DFT results

Formula, Symmetry, System, Theory, Result
Co11Pd3, P3m1, "Ni substituting for Pd (site 3 of 3), 11.1% Ni", r2SCAN, D(E) averaged from about 0.4 eV below to about 0.4 eV above EF 0.735 states/eV per atom; spin polarisation near the Fermi level -64.65 %; largest on-site spin moment 1.922 Bohr magnetons
U4O8Br3Cl, -, sheet, PBEsol, largest on-site spin moment 0.855 Bohr magnetons; E_mix (reference: UO2Br and UO2Cl sheets of the same type) 0.098 meV per atom